Computed values

Co5Ga4Al (P4/mmm); DFT-r2SCAN; unit-cell edge length a 2.841 angstrom; cell length c 14.19 angstrom; theoretical density 8.708 g/cm^3; average nearest-neighbor distance ⟨dNN⟩ 2.458 angstrom; closest atom–atom distance 2.453 angstrom
RhCoHgAl (F-43m); SOGGA; net magnetization 0.1 Bohr magnetons per atom